First-principles data

Within EAM (force field), rhombohedral Pd₅Pt₃ (R3̄m, no. 166) is found to have a compression modulus of 257 GPa. Within PET-MAD-S 1.6 (machine-learned potential), rhombohedral AgBr₆Na (R3̄, no. 148) (remark: doubtful: the cell is unstable against strain in DFT) is found to have a compression modulus of 18 GPa. cubic Cu₂YZr (Fm3̄m, no. 225) was studied in SevenNet-l3i5 (machine-learned potential), where its compression modulus equals 87 GPa. trigonal Co₂Sn₃ (P3̄m1, no. 164) was studied in PBEsol, where its compression modulus equals 121 GPa. TaNbMoP3 (R3) was studied in PET-MAD-S 1.6 (machine-learned potential), where its compression modulus equals 174 GPa. SrCaAl4Pt2Pb2 (Amm2) was studied in HISS, where its compression modulus equals 75 GPa. HfSnSe2Te2 (P-3m1) was studied in rVV10, where its compression modulus equals 32 GPa. Within PBEsol, Ca4Au4As3P (Cm) is found to have a compression modulus of 67 GPa. Within PET-OMAD-S (machine-learned potential), trigonal CdMg₃S₈Zn₄ (P3m1, no. 156) is found to have a compression modulus of 65 GPa. monoclinic Cu₃Ga₂LaO₆ (C2/m, no. 12) was studied in MACE-MPA-0+D3(BJ) (machine-learned potential), where its compression modulus equals 122 GPa. Within MACE-MPA-0 (machine-learned potential), Nb4Ti3Mo2 (P-3m1) is found to have a compression modulus of 151 GPa. tetragonal Ba₄Ca₃Sb₄Sc (I4̄2m, no. 121) was studied in PET-OMat-S (machine-learned potential), where its compression modulus equals 28 GPa.